Computed values

When Ar at an interstitial site (Ar_i) in alpha-CaF2 (in the lowest form on its migration path) is calculated with DFT (r2SCAN) (remark: not checked against measurements), the diagonal component of the isotropic elastic dipole tensor, P11 = P22 = P33 (charge state 0, positive for lattice expansion) is 12.1 eV.
We ran DFT (r2SCAN) on Ti at the Cd position (TiCd) in sphalerite-type CdTe (in its lowest form at each charge) (remark: not checked against measurements) and found that its diagonal component of the isotropic elastic dipole tensor, P11 = P22 = P33 (charge state 0, positive for lattice expansion) is -0.6 eV.
We ran DFT (r2SCAN) on Rh at the In position (RhIn) in zinc-blende InP (in its lowest form at each charge) and found that its diagonal component of the isotropic elastic dipole tensor, P11 = P22 = P33 (charge state -1, EF at VBM, positive for lattice expansion) is -6.2 eV.
We ran DFT (r2SCAN) on S at the As position (SAs) in zinc-blende AlAs (F-43m, no. 216) (in its lowest form at each charge) (remark: not checked against measurements) and found that its diagonal component of the isotropic elastic dipole tensor, P11 = P22 = P33 (charge state +1, EF at VBM, positive for lattice expansion) is -2.6 eV.
When Cd at the Ga position (CdGa) in zinc-blende GaP (in its lowest form at each charge) is calculated with hybrid DFT (HSE06) (remark: not checked against measurements), the diagonal component of the isotropic elastic dipole tensor, P11 = P22 = P33 (charge state -1, EF at VBM, positive for lattice expansion) is 4.8 eV.